crystal	symmetry	case	theory	remark	result
ordered Ga$_{0.5}$Al$_{0.5}$Sb	P-4m2	substitutional tantalum impurity at the gallium site (Ta$_\text{Ga}$), an ordered alloy	r2SCAN+rVV10 with HSE06 band edges	spin-orbit coupling matters here, and is left out; less sure for a partly filled d or f shell	(+1/0) donor level above the valence band 0.29 eV; (+1/0) donor level below the conduction band 0.80 eV
BiSbTe$_3$	P2/m	substitutional niobium impurity at the bismuth site (Nb$_\text{Bi}$), an ordered alloy	DD-RSH-CAM	an unsure finite-size correction; spin-orbit coupling matters here, and is left out; less sure for a partly filled d or f shell; a charge may not be stable; this method missed its lab check	(+2/+1) double donor level above the valence band 0.02 eV; (+2/+1) double donor level below the conduction band 0.45 eV; (+1/0) donor level above the valence band 0.17 eV; (+1/0) donor level below the conduction band 0.31 eV; (0/−1) acceptor level above the valence band 0.39 eV; (0/−1) acceptor level below the conduction band 0.08 eV
monoclinic ZrO2	P21/c	Al on Zr's site next to C on O's site, in its lowest form at each charge	HSE	not checked against measurements	(+3/+2) triple donor level above the valence band 3.12 eV; ∂(ε(+3/+2) − E$_{VBM}$)/∂P -18 meV/GPa; d[E$_C$ − ε(+3/+2)]/dP 14 meV/GPa
rhombohedral lanthanum aluminum oxide	R-3c	substitutional manganese impurity at the aluminum site (Mn$_\text{Al}$), in its lowest form at each charge	r²SCAN	not checked against measurements	(0/−1) acceptor level above the valence band 3.10 eV
monoclinic hafnium dioxide	P2$_1$/c	barium–vacancy defect pair (Ba$_\text{Hf}$–V$_\text{O}$), on the O site with 3 Hf neighbours at a mean 2.08 Å, net spin 0 μB at charge 0 and 1 μB at charge -1	HSE	-	(0/−1) acceptor level above the valence band 4.69 eV; (0/−1) acceptor level below the conduction band 1.03 eV
wurtzite gallium mononitride	-	beryllium–calcium defect pair (Be$_\text{Ga}$–Ca$_\text{Ga}$), net spin 0 μB at charge 0 and 1 μB at charge -1	r²SCAN	this method missed its lab check	(0/−1) acceptor level above the valence band 0.09 eV; (0/−1) acceptor level below the conduction band 2.28 eV
tetragonal BaTiO3	P4mm	La on Ti's site	HSE	the perfect host is probably unstable at 0 K; less sure for a partly filled d or f shell; the host's gap is unsure; not checked against measurements	(+1/−1) transition level above the valence band 0.62 eV; (+1/−1) transition level below the conduction band 2.73 eV
ordered Hf$_{0.5}$Zr$_{0.5}$O$_2$	Cmmm	silver interstitial defect (Ag$_\text{i}$)	DD-RSH-CAM	a lower state may be missing; the carriers may be the host's own; less sure for a partly filled d or f shell; this method missed its lab check	(+3/+2) triple donor level above the valence band 1.53 eV; (+3/+2) triple donor level below the conduction band 4.99 eV; (+2/+1) double donor level above the valence band 2.20 eV; (+2/+1) double donor level below the conduction band 4.32 eV; (+1/−1) transition level above the valence band 5.52 eV; (+1/−1) transition level below the conduction band 1.00 eV
periclase (magnesium monoxide)	-	substitutional silver impurity at the magnesium site (Ag$_\text{Mg}$), net spin 1 μB at charge +2 and 2 μB at charge +1	DD-r2SCAN	-	(+2/+1) double donor level above the valence band 1.03 eV; (+2/+1) double donor level below the conduction band 7.60 eV
4H-carborundum	P6$_3$mc	carbon–fluorine defect pair (C$_\text{i}$–F$_\text{i}$), in its lowest form at each charge	HSE	the spin is unsure; not checked against measurements	(−1/−2) double acceptor level above the valence band 2.61 eV; ∂(ε(-1/-2) − E$_{VBM}$)/∂P 4 meV/GPa; d[E$_C$ − ε(-1/-2)]/dP -1 meV/GPa
diamond cubic elemental silicon	Fd-3m	nitrogen–nickel defect pair (N$_\text{Si}$–Ni$_\text{i}$), net spin 0 μB at charge +1 and 1 μB at charge 0, in a metastable form at charge 0	r²SCAN	this method missed its lab check	(+1/0) donor level above the valence band 0.19 eV; (+1/0) donor level below the conduction band 0.58 eV
hafnon (hafnium(IV) silicate)	-	substitutional copper impurity at the silicon site (Cu$_\text{Si}$)	r2SCAN with HSE06 band edges	less sure for a partly filled d or f shell; an unsure finite-size correction; the host's gap may be too narrow; this method missed its lab check	(−2/−3) triple acceptor level above the valence band 5.34 eV; (−2/−3) triple acceptor level below the conduction band 1.91 eV
ordered GeSe$_{0.75}$S$_{0.25}$	P-1	substitutional bismuth impurity at the selenium site (Bi$_\text{Se}$), an ordered alloy, on the 2i site with 3 Ge neighbours at a mean 2.57 Å	DD-RSH-CAM	spin-orbit coupling matters here, and is left out; may be too deep; a charge may not be stable; this method missed its lab check	(0/−1) acceptor level above the valence band 0.49 eV; (0/−1) acceptor level below the conduction band 0.93 eV
wurtzite aluminium nitride	P6$_3$mc	lithium–silicon defect pair (Li$_\text{Al}$–Si$_\text{Al}$), in its lowest form at each charge	r²SCAN	the spin is unsure; not checked against measurements	(+1/0) donor level above the valence band 0.18 eV; ∂(ε(+1/0) − E$_{VBM}$)/∂P -8 meV/GPa; d[E$_C$ − ε(+1/0)]/dP 50 meV/GPa
ordered Ga$_{0.875}$Al$_{0.125}$As	F-43m	substitutional barium impurity at the gallium site (Ba$_\text{Ga}$), an ordered alloy, on the 24g site with 4 As neighbours at a mean 2.46 Å	r2SCAN with HSE06 band edges	spin-orbit coupling matters here, and is left out; this method missed its lab check	(0/−1) acceptor level above the valence band 0.74 eV; (0/−1) acceptor level below the conduction band 0.75 eV
YAl$_3$N$_4$	Cm	substitutional potassium impurity at the aluminum site (K$_\text{Al}$), an ordered alloy, on the 2a site with 4 N neighbours at a mean 1.95 Å	r2SCAN with HSE06 band edges + a polaron self-interaction correction	the host's gap may be too narrow	(−1/−2) double acceptor level above the valence band 1.57 eV; (−1/−2) double acceptor level below the conduction band 2.13 eV